According to r2SCAN, Mn2HfTiO6 (R3, rhombohedral) (remark: doubtful: it includes the strain energy of another functional's geometry) has a heat of formation of -2.92 eV atom⁻¹.

At the PET-OMat-S (machine-learned potential) level, PbHgSeTe (Pmm2) shows a heat of formation of -0.22 eV atom⁻¹.

At the PBE level, MgCdZn2O4 (P1, triclinic) (P1 ordering, 47% unlike pairs) shows a heat of formation of -1.62 eV atom⁻¹.

At the revTPSS level, NaLiNbO2 (P3m1, trigonal) (remark: doubtful: it includes the strain energy of another functional's geometry) shows a heat of formation of -1.71 eV atom⁻¹.

According to PBEsol, Sc2AlN3 (C2/m) has a heat of formation of -1.75 eV atom⁻¹.

According to PET-OMat-S (machine-learned potential), C54 TiGe2 (Fddd, orthorhombic) has a heat of formation of -0.43 eV atom⁻¹.

According to PBE, Hf3ZrN2 (Amm2, orthorhombic) (remark: doubtful: it includes the strain energy of another functional's geometry) has a heat of formation of -1.21 eV atom⁻¹.

At the rev-vdW-DF2 level, PdSeS (Pca21, orthorhombic) shows a heat of formation of -0.31 eV atom⁻¹.